First-principles data

GeSb2Te4(1 0 0) slab [No. 55], Sb termination above Te and Te, from the bulk band edges | DFT-HSE06 | electron affinity: 4.12 eV
Na3SbO4(0 1 0) slab [No. 13], Na termination above Na and 2 O, from the bulk band edges | DFT-HSE06 | electron affinity: 1.63 eV